When Mg$_{\mathrm{Ag}}$ in tetragonal AgPd$_{5}$Y$_{2}$ (space group I4/mmm) (1/4 substitution) is calculated with DFT (r2SCAN) (remark: doubtful), the ΔE$_{sub}$ is 0.0 eV.
We ran r²SCAN+rVV10 on In substituting for B in CuBO2 (space group I-42d) (1 in 10) and found that its ΔE$_{sub}$ is 3.2 eV.
When Mn$_{\mathrm{Cu}}$ (next to 2 Al, 6 Cu, 2 Ni and 2 Pt) in monoclinic AlCu$_{5}$Ni$_{2}$Pt$_{2}$ (space group C2) (1/15 substitution) is calculated with DFT-PBEsol, the ΔE$_{sub}$ is 0.3 eV.
When La$_{\mathrm{Sr}}$ in rhombohedral AgAuMgSr (space group R3m) (1/13 substitution) is calculated with DFT (r2SCAN), the ΔE$_{sub}$ is 0.0 eV.
We ran DFT (r2SCAN) on Ga$_{\mathrm{V}}$ in C15 TaV$_{2}$ (1/16 substitution) and found that its ΔE$_{sub}$ is -1.0 eV.
When Ni$_{\mathrm{Cu}}$ in hexagonal BaCuSn (space group P$\bar{6}$m2) (1/8 substitution) is calculated with DFT-PBEsol, the ΔE$_{sub}$ is 0.2 eV.
We ran DFT (LDA) on Se$_{\mathrm{I}}$ (next to 1 Li and 2 Sc) in monoclinic I$_{4}$LiSc (space group C2/m) (1/24 substitution) (remark: doubtful: it includes the strain energy of another functional's geometry) and found that its ΔE$_{sub}$ is 1.8 eV.
We ran SCAN+rVV10 on W$_{\mathrm{Sn}}$ (site 1 of 2) in rhombohedral S$_{2}$Sn (space group R$\bar{3}$m) (1/12 substitution) (remark: doubtful: it includes the strain energy of another functional's geometry) and found that its ΔE$_{sub}$ is 0.5 eV.
We ran DFT (r2SCAN) on Si substituting for As in rock-salt InAs (space group Fm-3m) (1 in 16) and found that its ΔE$_{sub}$ is 1.3 eV.
When Mo$_{\mathrm{Nb}}$ (site 3 of 3) in orthorhombic Nb$_{5}$Ta$_{7}$ (space group Cmmm) (1/10 substitution) is calculated with SG4 (remark: doubtful: it includes the strain energy of another functional's geometry), the ΔE$_{sub}$ is -0.3 eV.
We ran MACE-MPA-0 (machine-learned potential) on Ru$_{\mathrm{Rh}}$ in monoclinic Mn$_{3}$Rh$_{2}$Se$_{8}$ (space group C2/m) (1/4 substitution) (remark: not the ground state) and found that its ΔE$_{sub}$ is 0.6 eV.
We ran N12 on Zn$_{\mathrm{Nb}}$ in hexagonal Au$_{2}$Nb (space group P6/mmm) (1/9 substitution) (remark: doubtful) and found that its ΔE$_{sub}$ is 0.9 eV.